Relaxed structures from a DFT study of the gas-phase protolysis Nb(OH)2Cl3 + H2O → Nb(OH)3Cl2 + HCl

They can include metastable forms and fragments. Learned potentials proposed many of the starting structures.

A free molecule (3 Cl, 2 H, 1 Nb and 2 O atoms, singlet), relaxed in ωB97X-D3(BJ):
8
pbc="F F F"
Nb -0.118 0.31 0.019
Cl 1.187 2.145 0.275
Cl 0.724 -1.903 -0.115
Cl -2.32 0.831 -0.096
O 0.126 0.185 -1.831
H 0.445 -0.505 -2.423
O -0.142 -0.139 1.834
H 0.099 -0.924 2.337

A free molecule (2 Cl, 3 H, 1 Nb and 3 O atoms, singlet), relaxed in ωB97X-D3(BJ):
9
pbc="F F F"
Nb 0.186 0.133 0.151
Cl -0.906 0.822 -1.858
Cl 2.275 0.8 0.799
O 0.8 -1.224 -1.008
H 0.67 -1.372 -1.951
O -0.719 1.629 0.817
H -1.288 2.305 0.437
O -0.573 -1.07 1.361
H -0.445 -2.023 1.253

The reactants' complex (3 Cl, 4 H, 1 Nb and 3 O atoms, singlet), relaxed in ωB97X-D3(BJ):
11
pbc="F F F"
Nb -0.378 -0.194 0.306
Cl 1.301 0.28 1.887
Cl -1.322 -0.43 -1.84
Cl 0.846 -2.168 -0.188
O -1.625 -1.042 1.357
H -1.727 -1.962 1.631
O -0.994 1.548 0.395
H -0.82 2.427 0.045
O 1.296 0.735 -1.049
H 2.151 0.529 -0.641
H 1.271 0.274 -1.902
